Simulation summary

Calculations on zircon-type ScVO4 (space group I41/amd) with the RPA on two polymorphs yield a correction by the RPA to the energy above the start of 0.0 meV per atom and an energy above the start by the RPA of 0.0 meV per atom. With the RPA on two polymorphs, we obtain for CaF2 (space group Pnma) a correction by the RPA to the energy above the start of 0.0 meV per atom and an energy above the start by the RPA of 0.0 meV per atom. Calculations on bismuth zinc titanate (Bi2ZnTiO6) (space group Cm, no. 8) with the RPA on two polymorphs yield a correction by the RPA to the energy above the start of 0.0 meV per atom and an energy above the start by the RPA of 0.0 meV per atom. With the RPA on two polymorphs, we obtain for barium sulfate (BaSO4) (space group Pnma, no. 62) a correction by the RPA to the energy above the start of 0.0 meV per atom and an energy above the start by the RPA of 0.0 meV per atom. With the RPA on two polymorphs, we obtain for CsClO4 (space group Pnma) a correction by the RPA to the energy above the start of 0.0 meV per atom, an energy above the start by the RPA of 0.0 meV per atom and a lowering by the RPA of the energy above the start of 0.0 meV per atom. With the RPA on two polymorphs, we obtain for potassium aurate (KAuO2) (space group Cmcm, no. 63) a correction by the RPA to the energy above the start of 0.0 meV per atom and an energy above the start by the RPA of 0.0 meV per atom. Calculations on yttrium orthophosphate (YPO4) (space group P21/c, no. 14) with the RPA on two polymorphs yield a correction by the RPA to the energy above the start of 0.0 meV per atom and an energy above the start by the RPA of 0.0 meV per atom. With the RPA on two polymorphs, we obtain for indium vanadate (InVO4) (space group Cmcm, no. 63) a correction by the RPA to the energy above the start of 0.0 meV per atom and an energy above the start by the RPA of 0.0 meV per atom. Calculations on antipolar orthorhombic zirconium dioxide with the RPA on two polymorphs yield a correction by the RPA to the energy above the start of 0.0 meV per atom, an energy above the start by the RPA of 0.0 meV per atom and a lowering by the RPA of the energy above the start of 0.0 meV per atom. With the RPA on two polymorphs, we obtain for alpha-PbO2-type germania (space group Pbcn, no. 60) a correction by the RPA to the energy above the start of 0.0 meV per atom and an energy above the start by the RPA of 0.0 meV per atom. With the RPA on two polymorphs, we obtain for β-vanadium oxyphosphate a correction by the RPA to the energy above the start of 0.0 meV per atom and an energy above the start by the RPA of 0.0 meV per atom. Calculations on Mg2SiO4 (space group P-3m1) with the RPA on two polymorphs yield a correction by the RPA to the energy above the start of 0.0 meV per atom, an energy above the start by the RPA of 0.0 meV per atom and a lowering by the RPA of the energy above the start of 0.0 meV per atom. Calculations on chalcopyrite silver thiogallate with the RPA on two polymorphs yield a correction by the RPA to the energy above the start of 0.0 meV per atom and an energy above the start by the RPA of 0.0 meV per atom. Calculations on clinopyroxene MgGeO3 (space group C2/c) with the RPA on two polymorphs yield a correction by the RPA to the energy above the start of 0.0 meV per atom, an energy above the start by the RPA of 0.0 meV per atom and a lowering by the RPA of the energy above the start of 0.0 meV per atom. With the RPA on two polymorphs, we obtain for coesite (silicon dioxide) a correction by the RPA to the energy above the start of 0.0 meV per atom, an energy above the start by the RPA of 0.0 meV per atom and a lowering by the RPA of the energy above the start of 0.0 meV per atom. Calculations on rock-salt strontium telluride (space group Fm-3m, no. 225) with the RPA on two polymorphs yield a correction by the RPA to the energy above the start of 0.0 meV per atom and an energy above the start by the RPA of 0.0 meV per atom.